Compound  Space group  Functional  Volume [Å³ per atom]
Al3B3N4Sb2  P3m1  rev-vdW-DF2  12.5